Relaxed structures from a DFT study of atomic Ni adsorbed on Ni/Si-terminated NiSi(111) precovered with 10.4 O per nm²

They can include metastable forms and reference structures, such as a clean host or a free molecule. Learned potentials proposed many of the starting structures, and made any amorphous part.

A slab (Ni43O12Si48), relaxed in rev-vdW-DF2 with the first 51 atoms held:
103
Lattice="12.2077 0 0 -3.6401 9.4845 0 0 0 22.5" pbc="T T F"
Si 10.925 0.632 6
Si 5.643 3.794 6
Si 0.36 6.955 6
Ni 10.224 2.833 6.214
Ni 4.942 5.995 6.214
Ni -0.341 9.156 6.214
Si 5.426 0.475 6.349
Si 0.144 3.637 6.349
Si 7.069 6.798 6.349
Si 1.746 1.488 6.425
Si 8.671 4.65 6.425
Si 3.389 7.811 6.425
Ni 3.874 2.291 6.56
Ni -1.409 5.453 6.56
Ni 5.516 8.614 6.56
Si 8.455 1.331 6.774
Si 3.172 4.492 6.774
Si -2.11 7.654 6.774
Ni 6.365 2.25 7.511
Ni 1.083 5.412 7.511
Ni 8.008 8.573 7.511
Ni -0.119 1.743 7.78
Ni 6.806 4.905 7.78
Ni 1.523 8.066 7.78
Si 9.998 2.662 8.517
Si 4.716 5.824 8.517
Si -0.567 8.985 8.517
Ni 2.372 1.702 8.731
Ni 9.297 4.863 8.731
Ni 4.015 8.025 8.731
Si 6.102 0.357 8.942
Si 4.499 2.505 8.866
Si 0.82 3.518 8.942
Si -0.783 5.667 8.866
Si 7.745 6.68 8.942
Si 6.142 8.828 8.866
Ni 8.229 1.16 9.077
Ni 2.947 4.321 9.077
Ni -2.336 7.483 9.077
Si 0.603 0.2 9.291
Si 7.528 3.361 9.291
Si 2.246 6.522 9.291
Ni 10.721 1.119 10.028
Ni 5.438 4.28 10.028
Ni 0.156 7.441 10.028
Ni 4.236 0.612 10.297
Ni -1.046 3.773 10.297
Ni 5.879 6.934 10.297
Si 2.147 1.531 11.033
Si 9.072 4.692 11.033
Si 3.789 7.854 11.033
Ni 6.713 0.518 11.179
Ni 1.437 3.721 11.24
Si 5.247 2.343 11.335
Ni 8.354 6.826 11.339
Si -0.163 5.551 11.442
Si -1.716 7.692 11.441
Si 8.796 1.376 11.48
Si 3.556 4.503 11.523
Si 6.863 8.603 11.483
Ni 7.359 3.184 11.581
Ni 1.989 6.29 11.608
Si 1.288 8.535 11.695
Ni -3.213 9.476 11.7
Si -0.264 2.289 11.815
Si 6.534 5.504 11.839
Ni -0.737 9.463 12.471
Ni 9.78 3.285 12.605
Ni 4.402 6.312 12.655
Ni 4.926 8.855 12.724
Ni 10.501 0.87 12.842
Ni 3.482 2.461 12.773
Ni -1.946 5.893 12.87
Ni 5.375 4.049 13.011
Ni 6.11 1.653 13.33
Ni 2.664 8.366 13.39
Ni 0.394 4.805 13.545
Ni 0.257 7.378 13.52
Si 8.184 6.284 13.732
Si 7.669 3.433 13.811
Si 1.253 0.085 13.979
Ni -0.502 2.543 14.014
Si 1.739 3.022 14
Si 2.098 6.239 14.04
Si 4.486 0.163 14.123
O 7.436 7.544 14.46
O 7.785 4.887 14.621
Si 5.86 8.086 14.668
Si 9.535 1.546 14.818
O 1.143 1.56 14.795
O 7.942 2.124 14.832
Si 4.536 2.652 14.782
Si -1.597 4.324 14.784
Si -1.504 6.954 14.81
Si 4.559 5.475 14.959
O -2.267 8.395 15.181
O 2.936 5.67 15.335
O 4.298 1.166 15.529
O 9.565 0.049 15.568
O 5.293 6.805 15.607
O 10.232 2.891 15.674
O 4.805 3.977 15.75
O -1.667 5.639 15.859

A slab (Ni43O12Si48), relaxed in rev-vdW-DF2 with the first 51 atoms held:
103
Lattice="12.2077 0 0 -3.6401 9.4845 0 0 0 22.5" pbc="T T F"
Si 10.925 0.632 6
Si 5.643 3.794 6
Si 0.36 6.955 6
Ni 10.224 2.833 6.214
Ni 4.942 5.995 6.214
Ni -0.341 9.156 6.214
Si 5.426 0.475 6.349
Si 0.144 3.637 6.349
Si 7.069 6.798 6.349
Si 1.746 1.488 6.425
Si 8.671 4.65 6.425
Si 3.389 7.811 6.425
Ni 3.874 2.291 6.56
Ni -1.409 5.453 6.56
Ni 5.516 8.614 6.56
Si 8.455 1.331 6.774
Si 3.172 4.492 6.774
Si -2.11 7.654 6.774
Ni 6.365 2.25 7.511
Ni 1.083 5.412 7.511
Ni 8.008 8.573 7.511
Ni -0.119 1.743 7.78
Ni 6.806 4.905 7.78
Ni 1.523 8.066 7.78
Si 9.998 2.662 8.517
Si 4.716 5.824 8.517
Si -0.567 8.985 8.517
Ni 2.372 1.702 8.731
Ni 9.297 4.863 8.731
Ni 4.015 8.025 8.731
Si 6.102 0.357 8.942
Si 4.499 2.505 8.866
Si 0.82 3.518 8.942
Si -0.783 5.667 8.866
Si 7.745 6.68 8.942
Si 6.142 8.828 8.866
Ni 8.229 1.16 9.077
Ni 2.947 4.321 9.077
Ni -2.336 7.483 9.077
Si 0.603 0.2 9.291
Si 7.528 3.361 9.291
Si 2.246 6.522 9.291
Ni 10.721 1.119 10.028
Ni 5.438 4.28 10.028
Ni 0.156 7.441 10.028
Ni 4.236 0.612 10.297
Ni -1.046 3.773 10.297
Ni 5.879 6.934 10.297
Si 2.147 1.531 11.033
Si 9.072 4.692 11.033
Si 3.789 7.854 11.033
Ni 6.74 0.555 11.239
Ni 1.441 3.712 11.229
Si 5.287 2.297 11.36
Si -0.144 5.506 11.398
Ni 8.357 6.82 11.385
Si 8.843 1.361 11.493
Si 3.556 4.529 11.506
Ni 2.017 6.273 11.535
Si -1.717 7.678 11.491
Si 6.895 8.616 11.472
Ni 7.381 3.162 11.6
Si 1.335 8.589 11.668
Ni -3.192 9.475 11.667
Si -0.252 2.28 11.803
Si 6.518 5.532 11.858
Ni 2.946 0.003 12.484
Ni 9.774 3.187 12.54
Ni 3.403 2.504 12.648
Ni 4.377 6.327 12.713
Ni 5.003 8.86 12.706
Ni 10.585 0.855 12.903
Ni 5.375 3.971 12.878
Ni -1.957 5.785 12.874
Ni 0.14 7.218 13.057
Ni 2.739 8.369 13.299
Ni 0.543 4.824 13.5
Ni 5.634 1.593 13.663
Si 8.232 6.276 13.806
Si 1.212 0.193 13.904
Si 7.517 3.413 13.865
Ni -0.486 2.696 13.957
Si 2.12 6.315 13.983
Si 1.854 3.107 14.168
Si 0.835 9.241 14.269
O 7.493 7.552 14.517
O 7.694 4.896 14.605
Si 6.047 8.379 14.691
O 1.14 1.642 14.788
Si 4.344 3.095 14.762
Si -1.384 4.697 14.812
Si 9.693 1.872 14.852
O 8.069 2.254 14.922
Si 4.448 6.005 15.021
Si -0.991 7.443 15.022
O -2.31 8.458 15.027
O 2.833 6.156 15.468
O 9.859 0.353 15.56
O 4.784 4.474 15.62
O 0.207 8.457 15.64
O 10.354 3.28 15.664
O 5.257 7.274 15.682
O -1.261 6.021 15.868

A slab (Ni43O12Si48), relaxed in rev-vdW-DF2 with the first 51 atoms held:
103
Lattice="12.2077 0 0 -3.6401 9.4845 0 0 0 22.5" pbc="T T F"
Si 10.925 0.632 6
Si 5.643 3.794 6
Si 0.36 6.955 6
Ni 10.224 2.833 6.214
Ni 4.942 5.995 6.214
Ni -0.341 9.156 6.214
Si 5.426 0.475 6.349
Si 0.144 3.637 6.349
Si 7.069 6.798 6.349
Si 1.746 1.488 6.425
Si 8.671 4.65 6.425
Si 3.389 7.811 6.425
Ni 3.874 2.291 6.56
Ni -1.409 5.453 6.56
Ni 5.516 8.614 6.56
Si 8.455 1.331 6.774
Si 3.172 4.492 6.774
Si -2.11 7.654 6.774
Ni 6.365 2.25 7.511
Ni 1.083 5.412 7.511
Ni 8.008 8.573 7.511
Ni -0.119 1.743 7.78
Ni 6.806 4.905 7.78
Ni 1.523 8.066 7.78
Si 9.998 2.662 8.517
Si 4.716 5.824 8.517
Si -0.567 8.985 8.517
Ni 2.372 1.702 8.731
Ni 9.297 4.863 8.731
Ni 4.015 8.025 8.731
Si 6.102 0.357 8.942
Si 4.499 2.505 8.866
Si 0.82 3.518 8.942
Si -0.783 5.667 8.866
Si 7.745 6.68 8.942
Si 6.142 8.828 8.866
Ni 8.229 1.16 9.077
Ni 2.947 4.321 9.077
Ni -2.336 7.483 9.077
Si 0.603 0.2 9.291
Si 7.528 3.361 9.291
Si 2.246 6.522 9.291
Ni 10.721 1.119 10.028
Ni 5.438 4.28 10.028
Ni 0.156 7.441 10.028
Ni 4.236 0.612 10.297
Ni -1.046 3.773 10.297
Ni 5.879 6.934 10.297
Si 2.147 1.531 11.033
Si 9.072 4.692 11.033
Si 3.789 7.854 11.033
Ni 6.731 0.546 11.166
Ni 1.434 3.717 11.166
Si -0.106 5.479 11.41
Ni 8.336 6.817 11.41
Si 8.789 1.434 11.471
Si 5.199 2.37 11.457
Si 3.59 4.46 11.514
Ni 2.047 6.249 11.534
Si -1.704 7.676 11.493
Si 6.866 8.613 11.473
Ni 7.303 3.236 11.676
Si 1.351 8.608 11.7
Ni -3.195 9.454 11.683
Si -0.229 2.279 11.804
Si 6.497 5.415 11.869
Ni 2.99 0.002 12.537
Ni 4.467 6.292 12.48
Ni 9.796 3.219 12.558
Ni 3.298 2.561 12.698
Ni 4.93 8.912 12.689
Ni 10.516 0.884 12.843
Ni -1.928 5.784 12.854
Ni 0.177 7.152 13.008
Ni 6.18 1.558 13.334
Ni 2.705 8.261 13.351
Ni 5.289 4.077 13.512
Ni 0.647 4.716 13.536
Si 8.228 6.342 13.777
Si 1.209 0.068 13.904
Ni -0.479 2.616 13.974
Si 7.434 3.53 13.995
Si 2.292 6.148 13.973
Si 1.819 2.928 14.431
Si 0.892 9.16 14.424
O 7.432 7.582 14.5
Si 5.959 8.359 14.639
O 7.892 4.973 14.701
Si 4.532 5.861 14.712
O 0.984 1.45 14.839
Si 9.616 1.807 14.826
Si 4.232 2.61 14.769
Si -1.419 4.551 14.757
O 8.005 2.264 14.922
Si -1.019 7.247 14.955
O -2.309 8.302 14.994
O 4.877 1.135 15.236
O 5.143 7.171 15.53
O 9.732 0.297 15.554
O 0.204 8.186 15.617
O 2.917 3.013 15.723
O 10.316 3.159 15.654
O -1.3 5.848 15.828

A slab (Ni42O12Si48), relaxed in rev-vdW-DF2 with the first 51 atoms held:
102
Lattice="12.2077 0 0 -3.6401 9.4845 0 0 0 22.5" pbc="T T F"
Si 10.925 0.632 6
Si 5.643 3.794 6
Si 0.36 6.955 6
Ni 10.224 2.833 6.214
Ni 4.942 5.995 6.214
Ni -0.341 9.156 6.214
Si 5.426 0.475 6.349
Si 0.144 3.637 6.349
Si 7.069 6.798 6.349
Si 1.746 1.488 6.425
Si 8.671 4.65 6.425
Si 3.389 7.811 6.425
Ni 3.874 2.291 6.56
Ni -1.409 5.453 6.56
Ni 5.516 8.614 6.56
Si 8.455 1.331 6.774
Si 3.172 4.492 6.774
Si -2.11 7.654 6.774
Ni 6.365 2.25 7.511
Ni 1.083 5.412 7.511
Ni 8.008 8.573 7.511
Ni -0.119 1.743 7.78
Ni 6.806 4.905 7.78
Ni 1.523 8.066 7.78
Si 9.998 2.662 8.517
Si 4.716 5.824 8.517
Si -0.567 8.985 8.517
Ni 2.372 1.702 8.731
Ni 9.297 4.863 8.731
Ni 4.015 8.025 8.731
Si 6.102 0.357 8.942
Si 4.499 2.505 8.866
Si 0.82 3.518 8.942
Si -0.783 5.667 8.866
Si 7.745 6.68 8.942
Si 6.142 8.828 8.866
Ni 8.229 1.16 9.077
Ni 2.947 4.321 9.077
Ni -2.336 7.483 9.077
Si 0.603 0.2 9.291
Si 7.528 3.361 9.291
Si 2.246 6.522 9.291
Ni 10.721 1.119 10.028
Ni 5.438 4.28 10.028
Ni 0.156 7.441 10.028
Ni 4.236 0.612 10.297
Ni -1.046 3.773 10.297
Ni 5.879 6.934 10.297
Si 2.147 1.531 11.033
Si 9.072 4.692 11.033
Si 3.789 7.854 11.033
Ni 6.731 0.539 11.18
Ni 1.426 3.724 11.237
Si 5.239 2.353 11.302
Ni 8.365 6.825 11.331
Si -0.163 5.577 11.417
Si -1.705 7.685 11.45
Si 8.806 1.364 11.491
Si 3.531 4.513 11.5
Si 6.872 8.596 11.479
Ni 7.358 3.161 11.576
Ni 1.989 6.353 11.665
Ni -3.223 9.475 11.687
Si -0.273 2.285 11.817
Si 6.574 5.486 11.824
Si 1.432 8.633 11.862
Ni -0.748 9.469 12.435
Ni 4.494 6.27 12.548
Ni 9.767 3.257 12.592
Ni 3.462 2.473 12.739
Ni 4.963 8.8 12.689
Ni 10.509 0.855 12.857
Ni -1.947 5.875 12.873
Ni 5.385 4.035 12.989
Ni 5.972 1.633 13.309
Ni 0.34 4.778 13.504
Ni 0.282 7.465 13.519
Si 8.208 6.247 13.734
Si 7.603 3.394 13.814
Si 1.234 0.106 13.948
Ni -0.533 2.558 14.017
Si 1.722 3.04 13.969
Si 1.97 6.189 13.979
Si 4.349 0.216 14.157
O 7.512 7.529 14.47
O 7.796 4.85 14.619
Si 5.957 8.126 14.643
O 1.123 1.585 14.767
Si 9.542 1.582 14.82
O 7.931 2.094 14.826
Si 4.439 2.723 14.769
Si -1.619 4.369 14.785
Si -1.466 6.999 14.8
Si 4.56 5.582 14.876
O 2.958 5.941 15.238
O -2.264 8.426 15.154
O 4.181 1.249 15.547
O 9.63 0.081 15.56
O 5.336 6.863 15.567
O 10.201 2.945 15.677
O 4.687 4.082 15.697
O -1.647 5.688 15.855
